Calculations on the neutral point defect Vac_Se (next to 1 Hf and 2 Zr) in ordered Hf0.5Zr0.5Se2 (I-4m2) (simulation box of 30 atoms) with DFT (PBEsol) yield an avg. 1NN radial relaxation around the defect (+ outward, − inward) of 0.347 Å and a displacement d_max of the most displaced host atom of 0.400 Å.
With rev-vdW-DF2, we obtain for the neutral point defect Vac_Se (next to 3 Mo) in NbMoSe4 (P-6m2) (simulation box of 24 atoms) an avg. 1NN radial relaxation around the defect (+ outward, − inward) of -0.027 Å and a displacement d_max of the most displaced host atom of 0.039 Å.
Calculations on the neutral point defect Vac_N (site 1 of 3) in ordered Hf0.8Zr0.2N (R-3m) (simulation box of 30 atoms) with DFT (PBEsol) yield an avg. 1NN radial relaxation around the defect (+ outward, − inward) of 0.045 Å and a displacement d_max of the most displaced host atom of 0.050 Å.
With DFT (PBEsol), we obtain for a neutral Al vacancy (6-fold site) in θ-Al2O3 (C2/m) (30-atom cell) an avg. 1NN radial relaxation around the defect (+ outward, − inward) of 0.208 Å and a displacement d_max of the most displaced host atom of 0.376 Å.
Calculations on the neutral point defect Vac_N (next to 6 Ti) in ZrTi2N3 (P-3m1) (simulation box of 24 atoms) with DFT (PBE) yield an avg. 1NN radial relaxation around the defect (+ outward, − inward) of 0.074 Å and a displacement d_max of the most displaced host atom of 0.074 Å.
With DFT (PBEsol), we obtain for a neutral Ga vacancy (site 2 of 4) in Ga2AlAs3 (P1) (24-atom cell) an avg. 1NN radial relaxation around the defect (+ outward, − inward) of -0.214 Å and a displacement d_max of the most displaced host atom of 0.268 Å.
Calculations on a neutral N vacancy (site 3 of 4) in Mg2GeSiN4 (Pc) (32-atom cell) with DFT (PBE) yield an avg. 1NN radial relaxation around the defect (+ outward, − inward) of -0.033 Å and a displacement d_max of the most displaced host atom of 0.126 Å.
With r2SCAN+D3(BJ), we obtain for a neutral S-on-Te antisite (site 1 of 2) in InGa3Te2S2 (P3m1) (32-atom cell) an avg. 1NN radial relaxation around the defect (+ outward, − inward) of -0.107 Å and a displacement d_max of the most displaced host atom of 0.109 Å.